Compound & Symmetry & System & Functional & Remark & Result \\
\hline
Ba3Ag8Ga3 & P-1 & neutral Ag vacancy (next to 4 Ag, 5 Ba and 1 Ga), 28-atom cell, from the pure elements & PET-OMat-S (machine-learned potential) & - & defect formation enthalpy ΔH$_{f}$ 0.4 eV \\
Ca2Pd6Si & R-3m & (0001) surface, 15.1 Å film & DFT (PBEsol) & - & mean nearest-neighbour (NN) spacing 2.440 Å; distance between the top and bottom atomic planes of the slab 12.82 Å; minimum nearest-neighbour distance 2.269 Å \\
PbSi$_{2}$C$_{3}$ & P3m1, trigonal & neutral point defect Va$_{C}$ (site 4 of 6), 36 atoms per supercell, pure elements as reference & vdW-DF-C09 & doubtful: it includes the strain energy of another functional's geometry & defect formation enthalpy ΔH$_{f}$ 3.5 eV \\
(110) Au$_{2}$MnMg surface & P4/mmm, tetragonal & 11.3 Å thick film & MACE-MPA-0 (machine-learned potential) & - & surface energy σ 0.8 J/m^2 \\
InZr$_{4}$N$_{2}$ & Cmcm, orthorhombic & - & TM & - & electronic density of states near the Fermi level (within about 0.4 eV) 0.394 states/eV per atom \\
BaCaIr2N2 & P-4m2 & neutral Ir interstitial, 24-atom cell, from the pure elements & MACE-MPA-0 (machine-learned potential) & - & defect formation enthalpy ΔH$_{f}$ 2.5 eV \\
CoRh$_{5}$Mg$_{2}$B$_{2}$ & P4/mbm, tetragonal & - & DFT-LDA & - & electronic density of states near the Fermi level (within about 0.4 eV) 0.618 states/eV per atom; spin polarization near the Fermi level -33.70 %; maximum site-projected spin moment 1.910 μB \\
(100) Al$_{2}$Mo$_{2}$Ti surface & P4/mbm, tetragonal & 6.7 Å thick film & r2SCAN+SOC & - & electronic density of states near the Fermi level (within about 0.2 eV) 0.756 states/eV per atom \\
Ti2Ru3IrAl2 & P4/mmm & neutral Ti-on-Ru antisite (next to 8 Ti), 32-atom cell & DFT-LDA & - & electronic density of states near the Fermi level (within about 0.4 eV) 0.482 states/eV per atom \\
GaAg$_{3}$Ca$_{3}$ & P-1, triclinic & - & DFT (PBEsol) & - & electronic density of states near the Fermi level (within about 0.4 eV) 0.586 states/eV per atom \\
manganese disulfide & R-3m, rhombohedral & two-dimensional structure, number of layers: 1 & rVV10 & - & net magnetization 1.0 μB per atom \\
(001) Ag$_{2}$Te$_{2}$Se surface & C2/m, monoclinic & 17.1 Å thick film & r2SCAN meta-GGA & - & electronic density of states near the Fermi level (within about 0.2 eV) 0.662 states/eV per atom \\